First-principles data

| Formula | Symmetry | System | Functional | Remark | Result | observed |
|---|---|---|---|---|---|---|
| CsHgBSe3 | Cmcm, no. 63 | - | HSEsol | - | magnetization M 0.0 Bohr magnetons per atom | - |
| CuPd4O5 | C2/c, no. 15 | - | r2SCAN+U | - | ΔHf -0.7 eV per atom | - |
| RhAsSe | P2_13, no. 198 | - | r2SCAN | - | ΔHf -0.7 eV per atom | - |
| Ag2AuSn5P6 | P-3m1 | - | r2SCAN | without scattering by electrons; metallic, and in good metals electrons carry most of the heat; the lattice part leaves out scattering by electrons, so may be too high | r2SCAN phonon thermal conductivity in the a direction at 300 K from Boltzmann transport theory 0.99 W/m-K; κL along b at 300 K (r2SCAN, phonon BTE) 0.99 W/m-K; κph ∥ c (300 K, BTE, r2SCAN) 0.70 W/m-K; isotopically pure average lattice thermal conductivity at 300 K (r2SCAN, BTE) 0.90 W/m-K; maximum directional lattice thermal conductivity at 300 K from the Boltzmann transport equation with r2SCAN 0.99 W/m-K | - |
| MnNi4Ga3 | R-3m | - | r2SCAN | - | bulk modulus K 170 GPa | - |
| Li5AuTa2Te8 | P-42m | - | HSE06 | - | calculated bandgap energy 2.1 eV | - |
| rutile-type ZrO2 | P42/mnm | - | r2SCAN | - | D_calc 5.30 g/cm3; cohesive energy 7.47 eV per atom | ZrO2 (phase not stated): density = 5.89 g/cm³, cohesive energy = 7.573 eV per atom (heats of formation) |
| BaLaGaO4 | P2_12_12_1, no. 19 | - | HSE06 | - | calculated min. direct gap 5.66 eV | - |
| ordered W0.25Mo0.75Se2 | P-6m2, no. 187 | - | r2SCAN+rVV10 | - | r2SCAN phonon thermal conductivity in the a direction at 300 K from Boltzmann transport theory 50.19 W/m-K; κL along b at 300 K (r2SCAN, phonon BTE) 50.19 W/m-K; κph ∥ c (300 K, BTE, r2SCAN) 1.42 W/m-K; mean free path above which phonons carry half of the heat at 300 K (Boltzmann transport, r²SCAN) 131.1 nm; isotopically pure average lattice thermal conductivity at 300 K (r2SCAN, BTE) 37.14 W/m-K; proportion of heat-carrying phonon scattering due to four-phonon interactions in an r2SCAN BTE calculation at 300 K 1.8 % | - |
| Zr3AlC2 MAX phase | P63/mmc | - | r2SCAN | - | volume per atom 16 Å3/atom | - |
| Sr3Mg2CdZn3Sb6 | P31m, no. 157 | - | r2SCAN with the gap of HSE06, with independent particles | - | film extinction coefficient at 365 nm 2.53; film refractive index at 365 nm 3.98 | - |
| CeOBr2 | P6_3/mmc, no. 194 | - | r2SCAN's bands fitted to HSE06's (with spin-orbit coupling) | - | SOC-included HSE06 gap of the input bands 1.76 eV | - |
| TlLuTe2 | R-3m, no. 166 | - | r2SCAN+rVV10 | - | D_calc 7.94 g/cm3; energy relative to competing phases -51 meV/atom; cohesive energy 4.12 eV per atom | density = 7.73 g/cm³ (α-NaFeO2 type, X-ray density) |
| MgIn2SnN4 | Pmn2_1, no. 31 | (210) facet | r2SCAN+rVV10 | - | surface energy σ 1.8 J/m2 | - |
| Y4Cu2Cd3 | P2/m, no. 10 | - | anisotropic Eliashberg theory in r2SCAN | - | r2SCAN superconducting critical temperature from the anisotropic Eliashberg equations with any spin–orbit coupling (SOC) correction applied 1.0 K | - |
| Bi3Te4 | R-3m, no. 166 | start: r²SCAN | G0W0 from r2SCAN | - | G0W0 electron lifetime at 2 eV 4.8 fs; hot-electron inelastic mean free path at 2 eV calculated with G0W0 3.4 nm; G0W0 quasiparticle lifetime of holes 2 eV below the Fermi level 14.1 fs; hot-hole inelastic mean free path λh at 2 eV from one-shot GW 9.6 nm; hot-electron inelastic mean free path at 5 eV calculated with G0W0 2.4 nm | - |